Calculated properties

bixbyite In2O3 (Ia-3), Ir atom occupying an In lattice site (IrIn), charge +3, spin 3/2, on the In site with 6 O at a mean 2.18 Å, about S6 symmetry, nucleus: In with 6 O at 2.16 to 2.24 Å, 5.08 Å from the atom with the most spin, mean of 6 alike by HSE06 -> quadrupole coupling eQVzz/h of ¹¹⁵In 158 MHz, field-gradient asymmetry η 0.30, net spin on the atom (in its Voronoi cell) 0.000 electrons
clean Ta(110), surface Ta atom (bonded to 10 Ta, and to Cl of the adsorbate; level with the adsorbate-free surface's top heavy atom; one of 5 alike) beside the adsorbed product of the step SiH2Cl* → SiH2* + Cl* (earlier: SiH2Cl2 dissociates at its bond to Cl), surface coverage 0.81 nm⁻² by r²SCAN on r²SCAN+rVV10 geometries (remark: the product may have lower forms) -> Bader charge of Ta (ground state) 0.06 e, Bader charge of Ta (with the core hole, counting its charge) -0.62 e, range of the initial-state Ta 4f7/2 shifts over the like atoms (highest less lowest) 0.08 eV
gas-phase dissociative ionization e⁻ + YCl2(NMe2) → YCl(NMe2)⁺ + Cl + 2 e⁻ by r²SCAN-D4//ωB97X-D3(BJ) (remark: not checked against measurements) -> thermochemical threshold energy at 0 K 11.07 eV
non-crystalline In–Ga–Zn oxide with [In]:[Ga]:[Zn] = 5:1:3, O atom (bonded to 3 In and 1 Zn; 3.05 Å from the defect) at an O vacancy holding two H (charge +2; as one H on metal and a hydroxyl; the missing O was bonded to 2 In, 1 Ga and 1 Zn; nearest metals In at 2.2 Å, Zn at 2.2 Å, In at 2.3 Å, Ga at 2.3 Å and In at 3.4 Å) by r2SCAN (remark: such values missed their lab check; a learned potential made the glass) -> quadrupole coupling C_Q of ¹⁷O -3.39 MHz, field-gradient asymmetry η 0.20
wurtzite GaN, native N interstitial complexed with an Al atom occupying a Ga lattice site (N_{i}–Al_{Ga}), charge +1, Cs symmetry, local vibrational mode: the 2nd highest of 6, mainly a stretch of N-Al by r2SCAN (remark: may lie within the host's longitudinal optical band) -> share of the mode's kinetic energy (on an N 1.85 Å from the defect's Al) 0.34, share of the mode's kinetic energy (on the defect's Al) 0.23, share of the mode's kinetic energy (on an N 1.86 Å from the defect's Al, the higher in share of 2 such) 0.11, share of the mode's kinetic energy (on an N 1.86 Å from the defect's Al, the lower in share of 2 such) 0.09, angle of the motion from the c axis (for the defect's Al) 90 degrees
surface reaction CHC(ads) → C2(ads) + H(ads) on RhAl(110) (Al/Rh termination, Al precoverage 15.8 nm⁻²), simulation cell of 1.01 nm² in the surface plane by optB88-vdW//rev-vdW-DF2 (remark: not checked against measurements; the surface itself rearranges; an adsorbed state may be short-lived) -> reaction energy (each species adsorbed separately) 0.65 eV
free-standing (100) slab of tetragonal (P42/nmc) Hf0.5Zr0.5O2 with 8 cation layers, orientation referred to a 3.6 Å × 3.6 Å × 5.2 Å cell, cation planes alternately Hf and Zr, peroxide formed by adding 3 O per 37 Å² to each face by r²SCAN+rVV10 (remark: not checked against measurements; it may have no barrier to the lower form; only metastable) -> effective coordination number in cation layer 7 (counted from the face with the higher vacuum level) 6.7, effective coordination number in cation layer 8 (counted from the face with the higher vacuum level) 7.0
bond-breaking step N2O* → N2* + oxygen adatom on iridium (111) with a preadsorbed PF3 density of 2.9 nm⁻², simulation cell of 1.03 nm² in the surface plane by RPBE//rev-vdW-DF2 -> reverse activation barrier from the separately adsorbed products 2.36 eV, energy of the transition state relative to the gas-phase reactant 0.45 eV, energy of the transition state less that on the clean surface, both relative to the gas 0.15 eV
amorphous In-Ga-Zn oxide (In:Ga:Zn = 3:2:1), O atom (bonded to 1 In, 2 Ga and 1 Zn; 3.14 Å from the defect) at an O vacancy with one H 2.3 Å away (charge -1; as H on metal; the missing O was bonded to 2 In and 2 Ga; the metals nearest to the vacant site are In at 1.8 Å, Ga at 2.2 Å, In at 2.4 Å, Ga at 2.4 Å and In at 2.8 Å) by HSE06 on r²SCAN geometries (remark: such values missed their lab check; a learned potential made the glass; metals trap two of the electrons, and in HSE06 such forms are almost never as stable as charge +1) -> quadrupole coupling C_Q of ¹⁷O 3.29 MHz
C substituting for Si close to the interface between SiO2 and 4H-SiC(11-20), site in the amorphous SiO2 film, 2.0 Å off interface 2, bonds to 1 carbon and 3 oxygen by HSE06 (remark: one site in one model; one charge is only metastable; not converged with the cell's size; this method missed its lab check) -> transition level above valence band of 4H-SiC (0/-2) 3.20 eV, transition level below conduction band of 4H-SiC (0/-2) -0.07 eV, transition level above valence band of amorphous SiO2 (0/-2) 5.35 eV, transition level below conduction band of amorphous SiO2 (0/-2) 2.12 eV
bare TiN(100), surface Ti atom (bonded to 5 N, and to Si of the adsorbate; 0.1 Å below the adsorbate-free surface's top heavy atom; one of 2 alike) beside the adsorbed product of the step SiCl3* → SiCl2* + Cl* (earlier: Si2Cl6 dissociates at its bond to SiCl3; SiCl3 = trichlorosilyl), coverage 0.86 per nm² by PBEsol ΔSCF on r²SCAN+rVV10 geometries (remark: its lab check passed, but had no case like this; the program warned about the relaxation's electronic state; its calibration, in a metal, may not carry over; the product may have lower forms) -> core-level Ti 2p3/2 binding energy (from the Fermi level, calibrated to one measured line) 454.64 eV
zinc-blende InP (F-43m), P-on-In antisite complexed with a P-on-In antisite (PIn–PIn), charge 0, C1 symmetry, local vibrational mode: the 5th highest of 15 found about its light atoms by r2SCAN (remark: further local modes may be missing; may lie within the host's longitudinal optical band) -> share of the mode's kinetic energy (on the defect's P with the longer distance to its nearest P) 0.23, share of the mode's kinetic energy (on a P 2.29 Å from the defect's P) 0.22, share of the mode's kinetic energy (on a P 2.28 Å from the defect's P) 0.18, share of the mode's kinetic energy (on a P 2.27 Å from the defect's P) 0.18, angle of the motion from a ⟨111⟩ direction (for the defect's P with the longer distance to its nearest P) 17 degrees
MoC (P-6m2), interstitial Ir (Ir_{i}) diffusion by r2SCAN -> Bader charge of Ir (in the lowest state) -0.51 e, magnetic moment of Ir (in the lowest state) 0 μB, relaxation volume (in the lowest state) 20.2 Å³, shortest Ir-C distance (in the lowest state) 2.07 Å, shortest Ir-Mo distance (in the lowest state) 2.29 Å
amorphous In-Zn-O with In:Zn = 5:1, In atom (bonded to 6 O; 2.55 Å from the defect) at interstitial H (charge +1; as a hydroxyl; nearest metals In at 2.4 Å, In at 2.6 Å, Zn at 2.8 Å, In at 2.8 Å and In at 2.8 Å) by r2SCAN (remark: not checked against measurements; a learned potential made the glass; without the cell's charged background, about 0.2 eV higher per unit of positive charge; with the core hole its sign may differ) -> initial-state In 1s binding-energy shift (relative to its element's mean in the defect-free film) 0.03 eV, initial-state In 1s binding-energy shift (relative to the same atom without the defect) 0.26 eV
N/Mo(211) with 6.2 N atoms nm⁻² adsorbed on the originally clean surface, removal of one surface atom as Mo(g), lateral cell area of 0.97 nm² by rev-vdW-DF2//r²SCAN+rVV10 (remark: not checked against measurements; an upper bound; its electronic state is in doubt; r2SCAN+rVV10's magnetism here may be an artefact) -> removal energy (at the easiest site found, with any ligands taken from the surface) 7.23 eV
CCHCHC adsorbed on Rh(100) by RPBE//rev-vdW-DF2 (remark: the same calculation in rev-vdW-DF2 missed its lab check) -> formation energy (against CH4(g) and H2(g)) 4.95 eV